Formula, System, Theory, Remark, log10 of the forward rate constant in s⁻¹ at 200 °C, log10 of the forward rate constant in s⁻¹ at 300 °C, log10 of the forward rate constant in s⁻¹ at 400 °C
"elementary step SiH2I2* → SiHI2* + H* on CoSi(100) (Co/Si termination, I precoverage 5.1 nm⁻²)", 1.17 nm² of surface per periodic cell, harmonic transition-state theory on optB88-vdW//rev-vdW-DF2, "the same calculation in rev-vdW-DF2 missed its lab check on clean surfaces' barriers; it may split as it lands; the layer rearranges into a higher form than its reference, and a lower one may exist; the search may have missed a lower arrangement of the layer", 7.2, 8.1, 8.8